PBEsol ΔSCF on r2SCAN geometries run on baddeleyite-type HfO₂, F–Sc defect pair (F_O–Sc_Hf), charge 0, on the O site with 3 Hf at 2.04 to 2.14 Å, atom: F with 2 Hf at 2.13 to 2.25 Å, 1 Sc at 2.19 Å and 4 O at 2.52 to 2.76 Å, part of the defect (remark: such values missed their lab check, which had only other elements) finished: F 1s core-level shift with respect to F_O in the +1 charge state = -0.51 eV